Calculations on the Co-Sn compound CoSn in No. 194 with DFT (r2SCAN) (remark: the magnetic order is undecided) yield a net magnetization of 0.0 μB per atom.

Calculations on WMn2B2 in Amm2 with DFT (r2SCAN) yield a shear modulus of 173 GPa and a Young's modulus of elasticity of 414 GPa.

Calculations on Ba(O2)Cl in P-4m2 with DFT (r2SCAN) yield an altermagnetic (AM) stabilisation energy ΔE = min(E_non-AM) − min(EAM) of -1.0 meV per magnetic atom.

With r2SCAN+rVV10, we obtain for La₂FeS₄ (lanthanum iron sulfide) in No. 122 a V/N of 23 A^3/atom.

With r2SCAN+U, we obtain for LiCu4AlO8 in F-43m a shear modulus of 76 GPa and a Young's modulus of elasticity of 198 GPa.

Calculations on ZnBe3P2N6 in P1 with DFT (r2SCAN) yield a cohesion energy of 4.99 eV per atom.

With DFT (r2SCAN), we obtain for Ba₂Ag₂Te₃ (barium silver telluride) in No. 166 a net magnetization of 0.0 μB per atom.

Calculations on the Ta-Nb-Ir compound TaNbIr₈ in No. 38 with DFT (r2SCAN) yield a shear modulus of 214 GPa and a Young's modulus of elasticity of 532 GPa.

With r2SCAN+U, we obtain for La₇Ti₄OsO₂₁ (lanthanum titanium osmium oxide) in No. 165 a ρ_calc of 6.78 g cm⁻³ and an energy relative to competing phases of 20 meV per atom.

Calculations on Fe₄Al₃Ge (iron aluminum germanide) in No. 139 with DFT (r2SCAN) yield a maximum local magnetic moment of 2.27 Bohr magnetons, a saturation magnetisation μ_0M_s of 0.00 T, an absolute value of the spin polarization at EF of 0.00 % and a min(E_non-FM) − EFM of -102 meV per magnetic atom.

With DFT (r2SCAN), we obtain for MnCo2Al2B in P63/mmc a V/N of 11 A^3/atom.

With DFT (r2SCAN), we obtain for the (101̄0) surface of Zr₂(CN₂)N₂ in No. 194 a surface energy σ of 1.1 J m⁻².